Simulation summary

silicon (Si), N–O defect pair (N_i–O_i), most stable configuration of each charge state; HSE06; transition level above valence band (+1/-1): 1.05 eV; pressure coefficient of the transition level's height above the valence band (+1/-1): -4 meV/GPa; pressure coefficient of the transition level's depth below the conduction band (+1/-1): -13 meV/GPa
fluorinated monoclinic HfO2(-111) surface (18.3 F/nm²), surface Hf atom (bonded to 3 O and 4 F, and to F of the adsorbate; 2.2 Å below the adsorbate-free surface's top heavy atom) beside reacted F2 (split into 2 × F (on Hf)), areal coverage of 0.76 per square nanometer; r2SCAN on r2SCAN+rVV10 geometries (remark: the surface is metastable, as it has a lower form; other products may be lower); Bader charge of Hf (ground state): 2.75 e; Bader charge of Hf (with the core hole, counting its charge): 2.92 e
a-Al2O3 with a surface OH coverage of 7.2 per nm², reaction O-[C4H12NSi]* + HfCl4 → O-HfCl3* + [C4H12NSi]Cl at a full inhibitor layer of bis(dimethylamino)dimethylsilane (bound by SiMe2(NMe2)2 + H* → SiC4H12N* + C2H7N; 1.8 per nm²), less one molecule per cell,, 1.11 nm² supercell, gas pressure 10 Pa; transition-state theory on r2SCAN+rVV10 (remark: not checked against measurements; an unconfirmed saddle; one patch of a glass that a learned potential made; the slab has a lower form; with estimated vibrations); log10 of the net rate per site in s⁻¹, ignoring competing reactions (150 °C): -19.2; log10 of the net rate per site in s⁻¹, ignoring competing reactions (250 °C): -13.1; log10 of the net rate per site in s⁻¹, ignoring competing reactions (350 °C): -8.8
nickel (Ni), diffusion of the Al_Ni-V_Ni complex, path: the lowest for long-range travel; RPBE (remark: a rival form or path lies close; this method missed its lab check); migration volume (positive if pressure raises the barrier): 1.9 Å³; slope of the migration barrier with tensile biaxial strain in the (111) plane (minimum over orientations): -31 meV/%; slope of the migration barrier with tensile biaxial strain in the (111) plane (maximum over orientations): -29 meV/%; slope of the migration barrier with tensile strain under uniaxial stress along [100] (minimum over orientations): -78 meV/%; slope of the migration barrier with tensile strain under uniaxial stress along [100] (maximum over orientations): 36 meV/%
chlorinated rutile TiO2(110), with 2.6 terminal Cl and 2.6 bridging Cl per nm², surface O atom (bonded to 2 Ti; 1.2 Å below the surface's top heavy atom; one of 3 alike); r2SCAN+rVV10; shortest bond length O-Ti: 1.78 Å; longest bond length O-Ti: 1.82 Å
gas-phase ion-pair formation e⁻ + Ir(MeCp)2 → Ir(MeCp)⁺ + MeCp⁻ + e⁻; PBE0-D3(BJ)//ωB97X-D3(BJ) (remark: not checked against measurements); thermochemical threshold energy at 0 K: 9.28 eV
gaseous ZrCl(NH2)2⁻, anion of: diamidochlorozirconium; ωB97M-V//ωB97X-D3(BJ); ground-state spin multiplicity: 1
adsorbate-free Re(0001), etch step HBr(g) → Br (on 3 Re) + H (on 3 Re) (HBr breaking its H-Br bond), 1.05 nm² surface cell; RPBE//r2SCAN+rVV10 (remark: not checked against measurements); reaction energy (from the separated reactants to the product): -1.94 eV
amorphous SiO2 with 4.1 OH per nm², reaction RuCpEt(CO)2 → Ru(C5H5)Et(CO)* + CO (RuCpEt(CO)2 = dicarbonyl(cyclopentadienyl)(ethyl)ruthenium), 1.45 nm² cell, gas at 10 Pa; transition-state theory on rev-vdW-DF2//r2SCAN+rVV10 (remark: this method missed its lab check on sticking probabilities; one patch of a glass that a learned potential made; the slab has a lower form; with estimated vibrations); log10 of the rate constant of the reaction from the adsorbed state in s⁻¹ (250 °C): -7.8
bare TiN(100) slab, reaction Ru(EtCp)2 → C14H17Ru* + H* (by C-H scission, on the surface's metal atoms; Ru(EtCp)2 = bis(ethylcyclopentadienyl)ruthenium) at a full inhibitor layer of acetic acid (bound by AcOH → C2H3O2* + ½ H2; 5.6 per nm²), less one molecule per cell,, 1.78 nm² supercell, gas pressure 10 Pa; transition-state theory on r2SCAN+rVV10 (remark: not checked against measurements; no saddle was found; the products lie above the transition state; with estimated vibrations); log10 of the reaction probability per collision (250 °C): -8.0
the gas-phase reaction La(dmap)3 → La(dmap)2 + dmap, dmap: 1-dimethylamino-2-propoxo; PBE0-D3(BJ) (remark: not checked against measurements; the functionals disagree widely); bond dissociation enthalpy at 298 K: 487.4 kJ/mol; reaction entropy at 298 K and 1 bar: 209 J/(mol K)
bare Pt(111), reaction MoCl5 → MoCl4* + Cl* at a full inhibitor layer of aniline (bound by aniline → aniline*; 1.8 per nm²), less one molecule per cell,, 1.67 nm² cell, gas at 10 Pa; transition-state theory on r2SCAN+rVV10 (remark: not checked against measurements; with estimated vibrations); Arrhenius activation energy of the reaction from the adsorbed state (400 °C): 0.29 eV; log10 of the prefactor of the reaction from the adsorbed state in s⁻¹ (400 °C): 13.2; log10 of the rate constant of the reaction from the adsorbed state in s⁻¹ (400 °C): 11.0; log10 of the reverse rate constant in s⁻¹ (400 °C): 11.3; log10 of the forward rate per site in s⁻¹, ignoring the reverse reaction (400 °C): 4.1
a single Sb adatom at a close-packed step of Mo(110); PBEsol; energy at the step's foot relative to the terrace: -0.523 eV
acid dissociation equilibrium HNCS ⇌ H⁺ + NCS⁻ in aqueous solution, ligand, in any protonation state: thiocyanate; DLPNO-CCSD(T)/CBS//B3LYP-D4 plus ωB97M-V/SMD solvation with no outer waters and a literature proton hydration energy (remark: the same calculation in ωB97M-V/SMD missed its lab check; the method's mean absolute error on like measurements is 3.2 log units); pKa at 25 °C: -0.2
Zr-doped SrTiO3 perovskite (1 Zr replacing Ti per 4 f.u.), (111) film at +2% biaxial strain, space group P1, pseudocubic axes a ≤ b ≤ c, single domain at 0 K and fixed strain; PBEsol (remark: the same calculation in r2SCAN+rVV10 missed its lab check; for one orientation of the dopants; the cell is polar, so this may be a frozen ferroelectric's response; omits the quantum motion that keeps real SrTiO3 non-polar); permittivity between fields of ±1 MV/cm (normal to the film): 82.8; polarization induced by 1 MV/cm (normal to the film, in the stiffer sense): 6.63 μC/cm²; energy density stored at 1 MV/cm (normal to the film, in the stiffer sense): 3.28 J/cm³
gas-phase ion-pair formation e⁻ + ScCl3(SMe2) → ScCl2(SMe2)⁺ + Cl⁻ + e⁻; PBE0-D3(BJ)//ωB97X-D3(BJ) (remark: not checked against measurements); thermochemical threshold energy at 0 K: 7.74 eV